Simulation summary

We ran r²SCAN + T-matrix and Boltzmann transport on Li_Al in 2H-AlN (neutral defect with 2 unpaired electrons, concentration 1 × 10²⁰ cm⁻³) (remark: this method missed its lab check; leaves out scattering by the defect's spin or reorientation; the change in the bonds probably reaches beyond the atoms calculated; rough, as its electronic state depends on the k-points) and found that its average rate of phonon scattering by defects at 2 THz is 1.5 ns⁻¹, its average rate of phonon scattering by defects at 3 THz is 7.7 ns⁻¹, its average rate of phonon scattering by defects at 4 THz is 25 ns⁻¹, its average rate of phonon scattering by defects at 6 THz is 130 ns⁻¹, its average rate of phonon scattering by defects at 8 THz is 160 ns⁻¹ and its average rate of phonon scattering by defects at 12 THz is 150 ns⁻¹.
We ran hybrid DFT (HSE06) on Co_Si in diamond cubic Si in Fd-3m, cubic (charge 0, spin 1/2, about C3v symmetry, nucleus: Si with 1 Co at 2.33 Å and 3 Si at 2.34 to 2.38 Å, 2.33 Å from the atom with the most spin, mean of 3 alike) (remark: not fully relaxed; may be spin-contaminated; the isotropic part lacks core polarization) and found that its ²⁹Si A-tensor principal component of least magnitude is 76.2 MHz, its ²⁹Si A-tensor principal component of second-largest magnitude is 76.4 MHz and its largest-magnitude principal value of the ²⁹Si hyperfine tensor is 146 MHz.
When a surface Mo atom (bonded to 2 O and 10 Mo, and to Cl of the adsorbate; 1.1 Å below the adsorbate-free surface's top heavy atom) beside intact adsorbed TiCl4 on Mo(110), with half a layer of O in threefold hollows (2×1) (coverage 0.89 per nm²) is calculated with r²SCAN on r²SCAN+rVV10 geometries (remark: partly dissociated, with a bond stretched by over 18%; at best metastable, as a reacted form is lower), the ground-state partial charge on Mo from Bader analysis is 0.69 e and the Bader charge of Mo with the core hole (hole charge included) is 0.23 e.
When the reaction SiCl2N(C(CH3)(NCH3))(CH3)* → Me-amd* + SiCl2* on Ni/Si-terminated NiSi(010) (axes b < a < c) (Me-amd: N,N'-dimethylacetamidinate) is calculated with RPBE//rev-vdW-DF2, the barrier height from the adsorbed reactant to the transition state is 0.33 eV.
When the reaction O-H* + HfI4 → O-HfI3* + HI at a full inhibitor layer of bis(dimethylamino)dimethylsilane (bound by SiMe2(NMe2)2 + H* → SiC4H12N* + C2H7N; 2.1 per nm²), less one molecule per cell, on amorphous SiO2 with 4.1 OH/nm² (1.45 nm² of surface per supercell) is calculated with ωB97M-V//r²SCAN+rVV10 (remark: not checked against measurements; an unconfirmed saddle; one patch of a glass that a learned potential made; the reference layer relaxed to a lower form; the slab has a lower form), the energy of the transition state with respect to the separated reactants is -0.47 eV, the activation energy E_a referenced to the adsorbed state is 0.74 eV and the ΔE_TS, inhibited minus uninhibited surface, each at its best site is 0.35 eV.
When the gas-phase reaction TeCl(NMe2) → TeCl + NMe2 is calculated with CCSD(T)//PBE0-D3(BJ) (remark: not checked against measurements; spin-orbit coupling is treated only roughly), the bond dissociation enthalpy, ΔH_298 is 200.2 kJ/mol.
We ran transition-state theory on HSE06-D3(BJ)//r²SCAN+rVV10 on the reaction [C4H10N]H* + RuO4 → [C4H10N]ORuO2(OH)* at a full inhibitor layer of butylamine (bound by BuNH2 → C4H11N*; 1.7 per nm²) on amorphous Si3N4 film surface with NH2 and NH site densities of 4.3 and 4.3 nm⁻², respectively (in-plane cell area 1.16 nm², pressure of the gas 10 Pa) (remark: not checked against measurements; its edge-sharing tetrahedra may be unusually reactive; its electronic state is in doubt; one patch of a glass that a learned potential made; the adsorbed precursor is ionized, so this holds only at about one per cell; the slab has a lower form; with estimated vibrations) and found that its log10 of the net rate per site in s⁻¹ at 150 °C, for this reaction in the absence of competing ones is 0.7, its log10 of the net rate per site in s⁻¹ at 250 °C, for this reaction in the absence of competing ones is 1.0 and its log10 of the net rate per site in s⁻¹ at 350 °C, for this reaction in the absence of competing ones is 0.9.
When the gas-phase dissociation SiCl2(NiPr2) → SiCl(NiPr2) + Cl is calculated with ωB97M-V//ωB97X-D3(BJ) (remark: not checked against measurements), the energy required to break the bond at T = 0 K is 2.62 eV.
When [1-210] symmetric tilt grain boundary with (30-34) boundary plane in hcp Ti is calculated with DFT (r2SCAN) (remark: not checked against measurements; r2SCAN puts another bulk phase lower), the work of separation into two free surfaces is 3.25 J/m².
We ran transition-state theory on RPBE with PBEsol's prefactor on the Al monomer at an A step (square microfacet) on Pt(111) (remark: the same calculation in r2SCAN+rVV10 missed its lab check on barriers) and found that its on-terrace surface-diffusion hopping rate per path at 25 °C is 7.2e+08 s⁻¹, its on-terrace surface-diffusion hopping rate per path at 100 °C is 4.2e+09 s⁻¹, its on-terrace surface-diffusion hopping rate per path at 250 °C is 3.1e+10 s⁻¹ and its on-terrace surface-diffusion hopping rate per path at 400 °C is 9.4e+10 s⁻¹.
We ran scalar-relativistic LDA on an isolated neutral Be–Na atom pair (pair energy minus the sum of the isolated-atom energies, lowest state found) (remark: not checked against measurements) and found that its interatomic potential energy U(r) at r = 0.25 Å is 706.0 eV, its interatomic potential energy U(r) at r = 0.3 Å is 495.4 eV, its interatomic potential energy U(r) at r = 0.35 Å is 369.0 eV, its interatomic potential energy U(r) at r = 0.4 Å is 277.7 eV, its interatomic potential energy U(r) at r = 0.45 Å is 208.7 eV and its interatomic potential energy U(r) at r = 0.5 Å is 157.0 eV.
We ran transition-state theory on rev-vdW-DF2//r²SCAN+rVV10 on Hf(NO3)4 adsorbed on a-WO3 with 4.1 OH/nm² (W native oxide model) (in-plane cell area 1.46 nm², pressure of the gas 10 Pa) (remark: not checked against measurements; one patch of a glass that a learned potential made) and found that its log10 of the equilibrium site occupancy (fraction of sites) by the intact molecule at 250 °C, neglecting reactions is -5.0.
We ran r²SCAN+rVV10 on the etch step HBr(g) → Br (on 1 Ir) + H (on 1 O) (HBr splitting its H-Br bond, starting over Ir and O) on bare IrO2(110) (1.20 nm² cell) (remark: not checked against measurements; no saddle was found) and found that its barrier height measured from the initial state of the reaction path is 0.00 eV.
When an isolated neutral Br–Sr atom pair (pair energy minus the sum of the isolated-atom energies, lowest state found) is calculated with scalar-relativistic r²SCAN (remark: not checked against measurements), the interatomic potential energy U(r) at r = 0.3 Å is 8475.6 eV, the interatomic potential energy U(r) at r = 0.35 Å is 5730.9 eV, the interatomic potential energy U(r) at r = 0.4 Å is 3965.9 eV, the interatomic potential energy U(r) at r = 0.45 Å is 2852.6 eV, the interatomic potential energy U(r) at r = 0.5 Å is 2128.0 eV and the interatomic potential energy U(r) at r = 0.6 Å is 1150.4 eV.
When a Mo atom (in F5Mo; bonded to 5 F, and to Al of the surface) of the adsorbed product of the step MoF6 → MoF5* + F* on pristine aluminum (111) substrate (surface coverage 0.91 nm⁻²) is calculated with RPBE ΔSCF on r²SCAN+rVV10 geometries (remark: not checked against measurements; the product may have lower forms; about the mean of a spin-split line; less sure for a transition metal in a compound), the Mo 3d5/2 BE shift from Mo with 6 bonded F neighbors in MoF6 vapor (WF of the adsorbate-free surface added) is -10.06 eV.
When thermally activated atomic layer deposition of Rh on rhodium (111) from Rh(hexafluoroacetylacetonato)(CO)2, CH3CH2I and H2 dosed in that order (doses: 10 Pa for 2 s then 100 Pa for 10 s then 100 Pa for 10 s, with 5 s purges, hfac: hexafluoroacetylacetonate) is calculated with a mean-field microkinetic model on rev-vdW-DF2 (worse than guessing on published processes) (remark: this model missed its lab check; the model has no sink for the precursor's carbon, so any that stays limits growth; the precursor may go on decomposing, so the real window may end far lower; the film may be impure; by-products leave only because the model's crowding weakens their binding), the lower bound of the atomic layer deposition temperature window, scanned over 50–400 °C is 175 °C.